DFT results

| crystal | symmetry | case | theory | remark | result |
|---|---|---|---|---|---|
| FrHPo | Amm2 | - | DFT (r2SCAN) | - | volume 39 Å³/atom |
| MgCuPI | Pmm2 | Te_P, Te doping level: 25% | DFT (PBEsol) | - | density of states within about 0.4 eV of the Fermi level 0.350 states/eV per atom |
| AgCu | P4/nmm | (100) surface, 7.1 Å film | r2SCAN+SOC | - | calculated band gap 0.0 eV |
| NbW₃ | Fm3̄m | neutral Vac_W (next to 4 Nb and 4 W), calculated in a cell of 32 atoms | hybrid DFT (HSE06) | - | density of states within about 0.4 eV of the Fermi level 0.429 states/eV per atom |
| ScIr2In | Fm-3m | neutral Sc-on-In antisite, 32-atom cell | r2SCAN+SOC | doubtful: the average over energy may be far from the value at the Fermi level itself, and can even change the other way | density of states within about 0.4 eV of the Fermi level 0.255 states/eV per atom |
| Hf₃Ni₂Ge₃ | Cmcm | Zr_Hf (9-fold site), Zr doping level: 16.7% | HSEsol | - | density of states within about 0.4 eV of the Fermi level 0.362 states/eV per atom |
| MnIrCoAl(110) | F4̄3m | film thickness 4.1 Å | DFT (PBEsol) | - | density of states within about 0.2 eV of the Fermi level 1.230 states/eV per atom; largest spin moment on one atom 2.874 μB |
| Mn₂Fe₃Co₂ | - | (110)-oriented slab, ca. 11 Å thick, in the ordered crystal's own setting, outermost Co sites occupied by Ni | DFT (r2SCAN) | doubtful | work function 4.4 eV |
| Ta₂Co₃Si | P6₃/mmc | - | OFR2 | - | density of states within about 0.4 eV of the Fermi level 1.004 states/eV per atom |
| LiRaFeF₆(112̄0) | P312 | film thickness 5.3 Å | DFT (r2SCAN) | - | electron affinity 4.4 eV |
| Zr₄Sn₂CN(112̄0) | P3̄m1 | film thickness 8.3 Å | hybrid DFT (HSE06) | - | density of states within about 0.2 eV of the Fermi level 0.364 states/eV per atom |
| TiWCo₅RuAl₄ | Pmmm | - | DFT (r2SCAN) | - | calculated band gap 0.0 eV |
| Sr₂Cu₃Ga₄Ge | P4̄m2 | - | r2SCAN+SOC | - | density of states within about 0.4 eV of the Fermi level 0.380 states/eV per atom |
| CrMoAs₂(010) | Pmc2₁ | film thickness 6.2 Å | v2-sregTM | - | work function 3.5 eV |
| CoCuAl(100) | P2₁/m | film thickness 15.4 Å | HSE03 | - | density of states within about 0.2 eV of the Fermi level 0.298 states/eV per atom; spin polarisation near the Fermi level -14.93 %; largest spin moment on one atom 1.948 μB |
| magnesium orthosilicate (Mg₂SiO₄) | Cmc2₁ | Ru_Si, on 1 of 6 sublattice sites | mBEEF | doubtful: it includes the strain energy of another functional's geometry | substitution energy 5.2 eV |